* HCl attack on the Hf-O bond of the cluster Hf(OH)3-OTi(OH)3 representing doped or mixed HfO2, aqueous phase, 3 further explicit waters, etchant at 1 mol/L, its parts already together, a path on which the metal first binds the new group: ωB97M-V/SMD//B3LYP-D4 (remark: this method missed its lab check; the change with temperature is unreliable; the metal has fewer neighbors than in many solids, so may react far more easily than its film; the metal may hold too few waters; ωB97M-V's barriers on metals are below measured ones; forms with a further bridge, which can be much lower, were left out) maximum Gibbs energy rise from the reactants or any minimum to a later transition state at 80 °C 67.2 kJ mol⁻¹, log10 of the reaction rate per bond in 1/s from the Eyring equation at 80 °C with the preassociated etchant complex at 1 M 2.9
* Si–Si bond scission by HF2⁻ in water for the silicon model cluster SiF3–Si(OH)3, 3 further explicit waters, etchant at 1 mol/L, associative path: ωB97M-V/SMD//B3LYP-D4 (remark: this method missed its lab check; the change with temperature is unreliable) maximum Gibbs energy rise from the reactants or any minimum to a later transition state at 80 °C 48.2 kJ mol⁻¹, log₁₀(k_TST/s⁻¹) per bond (80 °C, [etchant] = 1 M) 5.7
* the aqueous cleavage of the Si-O bond of SiF3-OSi(OH)3 (a cluster model of SiO2) by acetic acid, 3 further explicit waters, etchant at 1 mol/L, associative path: ωB97M-V/SMD//B3LYP-D4 (remark: this method missed its lab check; the change with temperature is unreliable) maximum Gibbs energy rise from the reactants or any minimum to a later transition state at 80 °C 60.8 kJ mol⁻¹, log₁₀(k_TST/s⁻¹) per bond (80 °C, [etchant] = 1 M) 3.9
* aqueous-phase reaction of F⁻/NH4⁺ with the low-k OSG model cluster Si(OH)2F–CH3 that breaks the Si–C bond, 3 further explicit waters, etchant at 1 mol/L, its parts already together, associative path: ωB97M-V/SMD//B3LYP-D4 (remark: this method missed its lab check; the change with temperature is unreliable) maximum Gibbs energy rise from the reactants or any minimum to a later transition state at 80 °C 180.0 kJ mol⁻¹, log10 of the reaction rate per bond in 1/s from the Eyring equation at 80 °C with the preassociated etchant complex at 1 M -13.8
* cleavage of the Nb–O bond by aqueous F⁻ in the NbO(OH)2-ONbO(OH)2 cluster model of Nb2O5, 3 further explicit waters, etchant at 1 mol/L, a path on which the metal first binds the new group: ωB97M-V/SMD//B3LYP-D4 (remark: this method missed its lab check; the change with temperature is unreliable; rough, as its top isn't a saddle; the metal has fewer neighbors than in many solids, so may react far more easily than its film; the metal may hold too few waters; ωB97M-V's barriers on metals are below measured ones; forms with a further bridge, which can be much lower, were left out) maximum Gibbs energy rise from the reactants or any minimum to a later transition state at 80 °C 44.1 kJ mol⁻¹, log₁₀(k_TST/s⁻¹) per bond (80 °C, [etchant] = 1 M) 6.3
* the aqueous cleavage of the Ge-Ge bond of Ge(OH)2-Ge on an edge of a ten-atom cage cut from germanium and capped with H, as on a (100) face (a cluster model of germanium) by F⁻, 3 further explicit waters, etchant at 1 mol/L, associative path: ωB97M-V/SMD//B3LYP-D4 (remark: this method missed its lab check; the change with temperature is unreliable; ωB97M-V's barriers for Ge and SiGe are far above those from measured etch rates) maximum Gibbs energy rise from the reactants or any minimum to a later transition state at 80 °C 134.7 kJ mol⁻¹, log₁₀(k_TST/s⁻¹) per bond (80 °C, [etchant] = 1 M) -7.1
* Si–O bond cleavage in SiF3-OSi(OH)3 (a cluster model of SiO2) by HF in aqueous solution, 1 further explicit water, etchant at 1 mol/L, associative path: ωB97M-V/SMD//B3LYP-D4 (remark: this method missed its lab check; the change with temperature is unreliable; rough, as its top isn't a saddle) maximum Gibbs energy rise from the reactants or any minimum to a later transition state at 80 °C 44.2 kJ mol⁻¹, log₁₀(k_TST/s⁻¹) per bond (80 °C, [etchant] = 1 M) 6.3
* aqueous etching reaction in which HF acts with H3PO4 to split the Si–N bond of Si(NHSiH3)(NH2)2-NH2 (a model cluster for Si3N4), 3 further explicit waters, etchant at 1 mol/L, its parts already together, associative path: ωB97M-V/SMD//B3LYP-D4 (remark: this method missed its lab check; the change with temperature is unreliable; ωB97M-V's Si-N barriers are far below those from measured etch rates) maximum Gibbs energy rise from the reactants or any minimum to a later transition state at 80 °C 76.9 kJ mol⁻¹, log10 of the reaction rate per bond in 1/s from the Eyring equation at 80 °C with the preassociated etchant complex at 1 M 1.5, maximum Gibbs energy rise from the reactants or any minimum to a later transition state at 160 °C 76.2 kJ mol⁻¹, log10 of the reaction rate per bond in 1/s from the Eyring equation at 160 °C with the preassociated etchant complex at 1 M 3.8